Calculated properties

According to r²SCAN, tetragonal Zr4Ru in I4/m has a lattice constant a of 7.910 Å, a lattice constant c of 3.312 Å, a density of 7.469 g/cm³, a mean distance to the nearest neighbour of 2.823 Å and a shortest distance between two atoms of 2.823 Å.
At the HISS level, trigonal CoNiW2P4 in P-3m1 shows a density of states within about 0.2 eV of the Fermi level of 0.227 states/eV per atom.
According to optB88-vdW, hexagonal BaSi2 in P6/mmm has a density of states within about 0.4 eV of the Fermi level of 0.540 states/eV per atom.
At the HSE level, the (1 0 0) surface of orthorhombic BeZnS2 in Pna2_1 (9.3 Å thin film) shows a mean distance to the nearest neighbour of 2.108 Å, a distance between the film's outermost nuclei of 7.691 Å and a shortest distance between two atoms of 1.965 Å.
At the mBEEF level, a (010)-oriented film of Sr5Si4 (≈7-Å-thick layer) shows a density of states within about 0.2 eV of the Fermi level of 0.547 states/eV per atom.
At the GGA-PBEsol level, tetragonal CuSn4 in P4/nbm shows an energy of formation of -0.03 eV/atom.
According to r2SCAN+D3(BJ), orthorhombic NbTe5 in Cmcm has a density of states within about 0.4 eV of the Fermi level of 0.455 states/eV per atom.
At the TM level, a (100)-oriented film of Au4Ag5In (roughly 7 angstroms thick, using the ordered phase's crystallographic axes, outermost silver atoms replaced by platinum) (remark: doubtful) shows a density of states within about 0.2 eV of the Fermi level of 0.278 states/eV per atom.